Formula & System & Functional & Result \\
\hline
boron nitride & lattice B atom given an initial recoil energy, hexagonal BN structure, atom with 3 N neighbours, 192 atoms at 0 K, lattice from r2SCAN+rVV10, recoil direction [1 -0.49 -0.51 -0.02] (31° from a bond), passing 0.1 Å from the B atom 2.5 Å along the path & r²SCAN molecular dynamics & maximum kinetic energy of any atom other than the PKA at a recoil energy of 42.8 eV 7.7 eV; maximum kinetic energy of any atom other than the PKA at a recoil energy of 51.4 eV 11.5 eV; maximum kinetic energy of any atom other than the PKA at a recoil energy of 61.6 eV 17.7 eV; maximum kinetic energy of any atom other than the PKA at a recoil energy of 67.5 eV 21.0 eV; maximum kinetic energy of any atom other than the PKA at a recoil energy of 74 eV 25.0 eV \\
ordered In0.5Ga0.5As & lattice In atom given an initial recoil energy, CuAu-ordered zinc-blende lattice, recoiling atom coordinated by 4 As, 144-atom supercell at 0 K, launched roughly 3° away from [111] (2° from the nearest bonded neighbour), 0.1 Å impact parameter on the As atom 2.6 Å ahead & r²SCAN molecular dynamics & maximum kinetic energy of any atom other than the PKA at a recoil energy of 6.91 eV 4.6 eV; maximum kinetic energy of any atom other than the PKA at a recoil energy of 8.29 eV 5.7 eV; maximum kinetic energy of any atom other than the PKA at a recoil energy of 9.95 eV 7.1 eV; maximum kinetic energy of any atom other than the PKA at a recoil energy of 10.9 eV 7.8 eV; maximum kinetic energy of any atom other than the PKA at a recoil energy of 11.9 eV 8.7 eV \\